First-principles data

| Crystal | System | Method | Remark | Result |
|---|---|---|---|---|
| t-Hf0.5Zr0.5O2:Bi (P42/nmc) with 12.5% Bi on the cation sublattice and 3.12% charge-compensating V_O on the O sublattice | fully relaxed, single Hf14Zr14Bi4O62 SQS | r²SCAN+rVV10 | this method missed its lab check; the tetragonal cell is distorted, and is tetragonal only on average | energy referenced to the polar Pca21 structure -12.1 meV per formula unit |
| wurtzite GaN with B on 16.7% of the cation sites | stress-free, one quasi-random Ga40B8N48 cell | LDA | not checked against measurements | open-circuit LA velocity along c, vL^D 7.21 km s⁻¹ |